DFT results

Calculations on calcium on the carbon site in 4H-SiC (at the 2b Wyckoff position with 4 Si nearest neighbours, average distance 1.88 Å) with r2SCAN with HSE06 band edges (remark: an unsure finite-size correction; the host's gap may be too narrow) yield a (4+/3+) defect level above the top of the valence band of 0.41 eV, a (4+/3+) defect level below the bottom of the conduction band of 2.73 eV, a (3+/2+) defect level above the top of the valence band of 1.06 eV and a (3+/2+) defect level below the bottom of the conduction band of 2.08 eV.
Calculations on indium on the arsenic site in monoclinic As₂Se₃ (Wyckoff position 4e, coordinated by 3 Se at 2.42 Å on average) with r2SCAN+rVV10 with HSE06 band edges (remark: a charge may not be stable; a lower state may be missing) yield a (−/2−) defect level above the top of the valence band of 1.80 eV and a (−/2−) defect level below the bottom of the conduction band of 0.20 eV.
With r2SCAN+rVV10 with HSE06 band edges, we obtain for rhenium on the germanium site in α-GeTe (remark: spin-orbit coupling matters here, and is left out; less sure for a partly filled d or f shell; a charge may not be stable; this method missed its lab check) a (2+/+) defect level above the top of the valence band of 0.24 eV, a (2+/+) defect level below the bottom of the conduction band of 0.48 eV, a (+/0) defect level above the top of the valence band of 0.32 eV, a (+/0) defect level below the bottom of the conduction band of 0.40 eV, a (0/−) defect level above the top of the valence band of 0.49 eV and a (0/−) defect level below the bottom of the conduction band of 0.23 eV.
With DD-r2SCAN, we obtain for tellurium on the oxygen site in monoclinic ZrO₂ [P2₁/c, #14] (O site with Zr coordination number 3 and average bond distance 2.09 Å, supercell moment 1 μB for charge +3, 0 μB for charge +2, metastable atomic arrangement for charge +3) (remark: it has rearranged away from the named sites; one charge is never the lowest (negative U)) a (3+/2+) defect level above the top of the valence band of 2.33 eV and a (3+/2+) defect level below the bottom of the conduction band of 3.68 eV.